Computed values

gaseous TeO2F⁺ (singlet, rearranged, cation of: fluorodioxotellurium) was studied in ωB97X-D3(BJ), where its harmonic vibrational frequency of mode 1 of 6 (ascending order) equals 241 cm-1, its harmonic vibrational frequency of mode 2 of 6 (ascending order) equals 241 cm-1, its harmonic vibrational frequency of mode 3 of 6 (ascending order) equals 589 cm-1, its harmonic vibrational frequency of mode 4 of 6 (ascending order) equals 711 cm-1, its harmonic vibrational frequency of mode 5 of 6 (ascending order) equals 754 cm-1 and its harmonic vibrational frequency of mode 6 of 6 (ascending order) equals 960 cm-1.